Simulation summary

low-density amorphous structure of InGaZnO$_{4}$ at 5.24 grams per cubic centimetre, In atom (neighbours O at 2.01, 2.05 and 2.08 Å; nearest metal In at 3.11 Å; 1.6 Å from the defect) at an O vacancy (charge +1; the missing O was bonded to 3 In and 1 Zn; nearest metals In at 1.6 Å, In at 2.0 Å, In at 2.8 Å, Zn at 2.8 Å and Zn at 3.3 Å) by LAK on r²SCAN geometries (remark: not checked against measurements; a learned potential made the glass; the isotropic part lacks core polarization; this form is never the stable one in HSE06) -> isotropic ¹¹⁵In hyperfine coupling 1371 MHz, principal ¹¹⁵In hyperfine value (smallest in size) 1287 MHz, principal ¹¹⁵In hyperfine value (middle in size) 1292 MHz, principal ¹¹⁵In hyperfine value (largest in size) 1535 MHz